First-principles data

[DFT-LDA] FeCo4Ga5 in P4/mmm, tetragonal: net moment = 0.16 μB per atom
[HSE] MnFeGa in Pnma, orthorhombic: density of states within about 0.4 eV of the Fermi level = 0.313 states/eV per atom, spin polarisation near the Fermi level = -7.85 %, largest spin moment on one atom = 3.966 μB
[MACE-MPA-0 (machine-learned potential)] Sc3AlO in Pm-3m, cubic, (111) biaxial strain, ε = +3%: volume = 17.8 Å³ per atom
[PET-OMAD-S (machine-learned potential)] TiRuAl in Amm2, orthorhombic, -1.5% [001] uniaxial strain: volume = 15.0 Å³ per atom
[rev-vdW-DF2] Al6Te2Se3S in P3m1, trigonal: bulk modulus = 29 GPa
[rev-vdW-DF2] Ca2MnI6 in P-31m, trigonal: shear modulus (Hill average) = 8.12 GPa, Young's modulus (Hill average) = 20.63 GPa, elastic constant C11 = 35.70 GPa, elastic constant C12 = 10.02 GPa, elastic constant C13 = 7.06 GPa, elastic constant C33 = 20.48 GPa
[mBEEF] 87R-SiC in R3m, rhombohedral: computed smallest direct gap = 3.626 eV [experiment: SiC (cubic, F-43m): smallest direct gap = 6.0 eV (300 K)]
[HSE03] Hf3Zr2MnGaSb2 in Amm2, orthorhombic, ferromagnetic: computed band gap = 0.00 eV
[GGA-PBEsol] MnFeCoPd in I-4m2, tetragonal (remark: not the ground state): density of states within about 0.2 eV of the Fermi level = 1.410 states/eV per atom, mean Fermi velocity = 2.425 10⁵ m/s, spin polarisation near the Fermi level = 35.62 %, shear modulus (Hill average) = 95.06 GPa, Young's modulus (Hill average) = 243.1 GPa, elastic constant C11 = 225.3 GPa
[GGA-PBEsol] WCo3Si5 in I-4m2, tetragonal: density of states within about 0.2 eV of the Fermi level = 0.279 states/eV per atom
[GGA-PBEsol] VSi4C4Sn in Cm: net moment = 0.10 μB per atom
[HSE] Nb3Cr3C2N4 in P3m1: computed band gap = 0.00 eV